{"compound": "pyrite-type silicon diphosphide", "system": "dilute-limit Zn incorporation", "method": "DFT-r2SCAN", "remark": "it replaces Si; with a chemical potential of -0.43 eV for the replaced atom", "ΔH_sol (elemental solute reference) [eV]": 0.22}
{"compound": "Ce₃In", "space_group": "Pm-3m", "system": "dilute-limit Al incorporation", "method": "DFT-r2SCAN", "remark": "it replaces In; with a chemical potential of -1.36 eV for the replaced atom", "ΔH_sol (elemental solute reference) [eV]": -0.85}